Computed values

[rev-vdW-DF2] SiHI2 adsorbed on Si-terminated tetragonal WSi2(112) precovered with 12.9 O per nm², 1.24 nm² cell (remark: the surface itself rearranges; may include a further rebuilding of the surface): shortest adsorbate-to-substrate I–Si bond distance = 2.76 angstrom, nearest-neighbor distance from adsorbate Si to surface Si = 2.38 angstrom, longest iodine-silicon bond length in the adsorbate = 2.55 angstrom, Si–H bond length in the adsorbate = 1.49 angstrom